Simulation summary

When a Ga atom (bonded to 5 O; 3.54 Å from the defect) at an O vacancy holding two H (charge +2; as one H on metal and a hydroxyl; the missing O was bonded to 1 In and 2 Ga; nearest metals Ga at 1.8 Å, In at 2.1 Å, Ga at 2.2 Å, In at 3.3 Å and Ga at 3.6 Å) in amorphous In-Ga-O with In:Ga = 1:2 is calculated with r2SCAN meta-GGA (remark: not checked against measurements; a learned potential made the glass; the structure isn't a minimum in HSE06; without the cell's charged background, about 0.2 eV higher per unit of positive charge; with the core hole its sign may differ), the initial-state Ga 1s core-level binding energy shift relative to the Ga average in the defect-free film is 0.12 eV and the ΔE_B(Ga 1s, initial state) with respect to the same site in the defect-free cell is 0.12 eV.

When a Ga atom (bonded to 4 O; 3.46 Å from the defect) at an O vacancy (charge +2; the missing O was bonded to 2 In and 2 Zn; nearest metals In at 2.0 Å, Zn at 2.4 Å, In at 2.5 Å, Zn at 3.2 Å and Zn at 3.3 Å) in amorphous In-Ga-Zn oxide (In:Ga:Zn = 1:1:2) is calculated with r2SCAN meta-GGA (remark: not checked against measurements; a learned potential made the glass; includes a lasting rearrangement of the glass; without the cell's charged background, about 0.2 eV higher per unit of positive charge; with the core hole its sign may differ), the initial-state Ga 1s core-level binding energy shift relative to the Ga average in the defect-free film is 0.01 eV and the ΔE_B(Ga 1s, initial state) with respect to the same site in the defect-free cell is 0.37 eV.

We ran r2SCAN meta-GGA on a Ga atom (neighbours O at 1.89, 1.90, 1.91, 1.96 and 2.12 Å; nearest metal Zn at 2.83 Å) in amorphous Ga-Zn oxide (Ga:Zn = 1:2) (defect-free, quenched sample 1) (remark: not checked against measurements; a learned potential made the glass) and found that its initial-state Ga 1s core-level binding energy shift relative to the Ga average in the defect-free film is 0.15 eV.

When a Ga atom (bonded to 4 O; 3.82 Å from the defect) at an O vacancy holding one H (charge -1; as H on metal; the missing O was bonded to 3 In and 1 Ga; nearest metals In at 2.1 Å, In at 2.3 Å, Ga at 2.4 Å, In at 2.6 Å and Ga at 3.7 Å) in non-crystalline InGaZnO4 is calculated with r2SCAN meta-GGA (remark: not checked against measurements; a learned potential made the glass; metals trap two of the electrons, and in HSE06 such forms are almost never as stable as charge +1; without the cell's charged background, about 0.2 eV higher per unit of positive charge; with the core hole its sign may differ), the initial-state Ga 1s core-level binding energy shift relative to the Ga average in the defect-free film is 0.04 eV and the ΔE_B(Ga 1s, initial state) with respect to the same site in the defect-free cell is -0.12 eV.

We ran r2SCAN meta-GGA on a Ga atom (bonded to 4 O; 3.52 Å from the defect) at interstitial H (charge +1; as a hydroxyl; nearest metals Ga at 2.3 Å, In at 2.4 Å, Ga at 2.5 Å, Ga at 2.8 Å and In at 3.0 Å) in non-crystalline In–Ga–Zn oxide with [In]:[Ga]:[Zn] = 2:1:1 (remark: not checked against measurements; a learned potential made the glass; without the cell's charged background, about 0.2 eV higher per unit of positive charge; with the core hole its sign may differ) and found that its initial-state Ga 1s core-level binding energy shift relative to the Ga average in the defect-free film is 0.26 eV and its ΔE_B(Ga 1s, initial state) with respect to the same site in the defect-free cell is 0.02 eV.

We ran r2SCAN meta-GGA on a Ga atom (bonded to 4 O; 2.93 Å from the defect) at an O vacancy holding one H (charge -1; as H on metal; the missing O was bonded to 2 In and 1 Ga; nearest metals Ga at 1.8 Å, In at 1.8 Å, In at 2.0 Å, Ga at 3.2 Å and Ga at 3.2 Å) in amorphous In-Ga-Zn oxide (In:Ga:Zn = 1:3:2) (remark: not checked against measurements; a learned potential made the glass; it may ionize in a larger cell; metals trap two of the electrons, and in HSE06 such forms are almost never as stable as charge +1; without the cell's charged background, about 0.2 eV higher per unit of positive charge; with the core hole its sign may differ) and found that its initial-state Ga 1s core-level binding energy shift relative to the Ga average in the defect-free film is -0.50 eV and its ΔE_B(Ga 1s, initial state) with respect to the same site in the defect-free cell is 0.02 eV.

We ran r2SCAN meta-GGA on a Ga atom (bonded to 5 O; 3.36 Å from the defect) at interstitial H (charge +1; as a hydroxyl; nearest metals Ga at 2.4 Å, Zn at 2.5 Å, Zn at 2.5 Å, Ga at 2.7 Å and Ga at 2.8 Å) in amorphous Ga-Zn-O with Ga:Zn = 2:1 (remark: not checked against measurements; a learned potential made the glass; without the cell's charged background, about 0.2 eV higher per unit of positive charge; with the core hole its sign may differ) and found that its initial-state Ga 1s core-level binding energy shift relative to the Ga average in the defect-free film is 0.08 eV and its ΔE_B(Ga 1s, initial state) with respect to the same site in the defect-free cell is 0.11 eV.

We ran r2SCAN meta-GGA on a Ga atom (bonded to 5 O; 3.23 Å from the defect) at interstitial H (charge -1; as H on metal; nearest metals In at 1.8 Å, In at 2.0 Å, Ga at 3.2 Å, In at 3.3 Å and Zn at 3.5 Å) in non-crystalline In–Ga–Zn oxide with [In]:[Ga]:[Zn] = 10:1:1 (remark: not checked against measurements; a learned potential made the glass; usually not the lowest form at this charge; without the cell's charged background, about 0.2 eV higher per unit of positive charge; with the core hole its sign may differ) and found that its initial-state Ga 1s core-level binding energy shift relative to the Ga average in the defect-free film is -0.09 eV and its ΔE_B(Ga 1s, initial state) with respect to the same site in the defect-free cell is -0.08 eV.